First-principles data

Within r²SCAN+rVV10 with HSE06 band edges, Mg on Mo's site in 3R-MoS2 in R3m (remark: a lower state may be missing) is found to have a q_min (lowest stable charge state) of -2 e. A substitutional Se impurity at the O site (Se_O) in cubic yttria in #206 was studied in r²SCAN with HSE06 band edges (remark: a further charge may be stable), where its q_min (lowest stable charge state) equals 0.00 e.